Crystal  Symmetry  Functional  Strongest infrared line [cm-1]  Strongest infrared line's intensity [km/mol]  Total infrared intensity [km/mol]  Highest polar longitudinal frequency [cm-1]
CaIn<sub>2</sub>O<sub>4</sub>  Fd-3m  r²SCAN  348  3096  4222  588